DFT results

| Compound | Symmetry | System | Theory | Remark | Result |
|---|---|---|---|---|---|
| Sr$_5$Al$_5$Sn | P$\bar{6}$m2 | Hg incorporated on the Al sublattice (3-fold site), site fraction 1/20 | HSE | - | DOS near E$_F$ (about ±0.4 eV) 0.324 states/eV per atom |
| WNi$_2$Ru$_2$ | C2/m | - | PET-OMat-S (machine-learned potential) | - | G$_H$ 110.8 GPa; polycrystalline Young's modulus (Hill) 290.5 GPa; maximum phonon frequency at Γ (simulation cell) 225.7 cm^-1; mixing energy relative to WNi$_4$ and WRu$_4$ in the I4/m structure 36.34 meV per atom; ν$_H$ 0.311; longitudinal wave velocity of the polycrystalline aggregate 5.624 km s⁻¹ |
| Cu2Ni3Sn2 | Cm | (010) surface, 9.7 Å film | LDA | - | workfunction 4.53 eV |
| Ca$_3$Al$_2$O$_6$(101) slab | I4/mmm | film thickness 3.6 Å | vdW-DF3-opt1 | doubtful: it includes the strain energy of another functional's geometry | E$_{surf}$ 1.15 J m⁻² |